Formula & Symmetry & Case & Functional & Computed band gap [eV] & experimental value \\
\hline
Ti$_{3}$Au & P4/mmm & +2% biaxial strain in the (001) plane & DFT (r2SCAN) & 0.00 & unstrained Ti3Au (A15, Pm-3n): band gap = 0 eV (a metal, no gap) \\
Cr$_{5}$S$_{4}$ & I4/m & on the lattice of V5S4 & PBEsol+DMFT & 0.00 & - \\